According to r²SCAN, a Ga atom (bonded to 5 O; 2.27 Å from the defect) at interstitial H (charge -1; as a hydroxyl; nearest metals Ga at 2.3 Å, Ga at 2.4 Å, Ga at 2.6 Å, Ga at 2.7 Å and Ga at 2.8 Å) in In-Ga-Zn oxide (amorphous, 1:4:1 metal atomic ratio) (remark: such values missed their lab check; a learned potential made the glass; metals trap two of the electrons, and in HSE06 such forms are almost never as stable as charge +1; includes a lasting rearrangement of the glass) has a C_Q (e²qQ/h) of ⁷¹Ga of -17.6 MHz and a η_Q of 0.66.
At the r²SCAN level, a Ga atom (bonded to 4 O; 3.56 Å from the defect) at an O vacancy (charge +2; the missing O was bonded to 1 Ga and 3 Zn; nearest metals Ga at 2.0 Å, Zn at 2.1 Å, Zn at 2.7 Å, Zn at 2.8 Å and Ga at 3.4 Å) in In-Ga-Zn oxide (amorphous, 1:3:6 metal atomic ratio) (remark: such values missed their lab check; a learned potential made the glass) shows a C_Q (e²qQ/h) of ⁷¹Ga of 10.8 MHz and a η_Q of 0.30.
At the r²SCAN level, a Ga atom (with a share of the trapped electrons; neighbours O at 1.90, 1.96 and 1.99 Å; nearest metal Zn at 2.60 Å; 1.54 Å from the defect) at an O vacancy (charge 0; the missing O was bonded to 1 Ga and 2 Zn; nearest metals Ga at 1.5 Å, Zn at 1.6 Å, Zn at 2.5 Å, Ga at 3.2 Å and Ga at 3.5 Å) in amorphous ternary oxide containing gallium and zinc in a mole ratio of 5 to 1 (remark: such values missed their lab check; a learned potential made the glass) shows a C_Q (e²qQ/h) of ⁷¹Ga of -26.5 MHz and a η_Q of 0.06.
According to HSE06 on r²SCAN geometries, a Ga atom (bonded to 4 O; 3.29 Å from the defect) at interstitial H (charge -1; as H on metal; nearest metals In at 1.8 Å, In at 2.1 Å, In at 3.1 Å, Ga at 3.3 Å and Ga at 3.3 Å) in amorphous In-Ga oxide (In:Ga = 1:1) (remark: such values missed their lab check; a learned potential made the glass; usually not the lowest form at this charge; includes a lasting rearrangement of the glass) has a C_Q (e²qQ/h) of ⁷¹Ga of 27.2 MHz.